Measurements on unstrained AlN (2H, P63mc) find a band gap of 6.2 eV (direct). With TPSSh, we obtain for AlN in Fm-3m (+3.6% shear strain between [110] and [001]) a computed energy gap of 5.25 eV.
With r²SCAN, we obtain for CuHfNb in P4/nmm an atomic volume of 17.1 A^3/atom.
With DFT-LDA, we obtain for MgZrCu in P4/nmm (on the lattice of MgZrAg) a mean density of states in a window of roughly ±0.2 eV centred on E_F of 0.481 states/eV per atom.
Calculations on AgHgPTe4 in Pc with r²SCAN yield a minimum optical phonon frequency ω_min at the Γ point (imaginary modes negative) of 24.93 cm-1.
Calculations on ordered Mg0.25Cd0.75Te in R3m with DD-RSH-CAM yield a computed direct gap E_g,dir of 2.185 eV.
Calculations on wolframite-type MoNiO4 with GGA-PBEsol (remark: not the ground state) yield a magnetic moment of 0.33 Bohr magnetons per atom.
With r2SCAN+D3(BJ)-ATM, we obtain for Cl6HfHg in R-3 (uniaxial strain ∥ [0001]: +4.5%, transverse dimensions constant) (remark: without LO-TO splitting) a highest phonon wavenumber at q = 0 (without LO–TO splitting) of 334 cm-1.
Calculations on B4LuY3 in Cm with HSE yield a mean density of states in a window of roughly ±0.2 eV centred on E_F of 0.479 states/eV per atom.
With GGA-PBEsol, we obtain for ordered In0.75Al0.25Sb0.75As0.25 in Pmm2 a minimum optical phonon frequency ω_min at the Γ point (imaginary modes negative) of 33.31 cm-1.
With GGA-PBEsol, we obtain for NiPt2Zn in P4/mmm a minimum optical phonon frequency ω_min at the Γ point (imaginary modes negative) of 107.9 cm-1.
With r²SCAN, we obtain for YNiSiN in P4/nmm a C33 of 337.0 GPa, a C44 of 105.2 GPa, a Poisson's ratio ν_H in the Hill approximation of 0.279, a longitudinal acoustic velocity (polycrystalline average) of 6.885 km s⁻¹, a transverse acoustic velocity v_T in polycrystalline form of 3.812 km s⁻¹ and a Θ_D (elastic) of 530.5 K.
With optB88-vdW, we obtain for S2W in R-3m a minimum optical phonon frequency ω_min at the Γ point (imaginary modes negative) of 213.0 cm-1.